| crystal | symmetry | system | method | result |
|---|---|---|---|---|
| CdPbSeTe | P3m1 | constrained to the CdHgSeTe lattice | DFT-PBE | density of states within about 0.2 eV of the Fermi energy 0.054 states/eV per atom |
| ordered Sn0.25Ge0.75 | P-4m2 | - | DFT (LDA) | density of states within about 0.2 eV of the Fermi energy 0.064 states/eV per atom; G_VRH 43.09 GPa; polycrystalline Young's modulus (Hill) 105.1 GPa; elastic stiffness constant C11 124.2 GPa; elastic stiffness constant C12 21.78 GPa; elastic stiffness constant C13 41.32 GPa |
| AuBiH4 | Cmmm | under 1.5 GPa pressure | PBE+D3(BJ) | density of states within about 0.2 eV of the Fermi energy 0.254 states/eV per atom |
| TiHfCN | R3m | - | WC | density of states within about 0.2 eV of the Fermi energy 0.307 states/eV per atom; average vF 6.443 10⁵ m/s |
| rutile ruthenium oxide | - | (001) plane strained biaxially by +2%, remaining dimensions unchanged | DFT (LDA) | density of states within about 0.2 eV of the Fermi energy 0.600 states/eV per atom; strain energy per atom 15.61 meV/atom; mean biaxial stress (tension positive) 11.66 GPa |
| Pd3Cu | Cmmm | - | DFT-PBEsol | density of states within about 0.2 eV of the Fermi energy 1.117 states/eV per atom; average vF 3.333 10⁵ m/s |
| La3Ni2B2N3 | I4/mmm | (001) biaxial strain, ε = +1.2% | rSCAN | density of states within about 0.2 eV of the Fermi energy 0.332 states/eV per atom |
| MnWC2 | Amm2 | - | r2SCAN+rVV10 | density of states within about 0.2 eV of the Fermi energy 0.399 states/eV per atom; average vF 4.170 10⁵ m/s |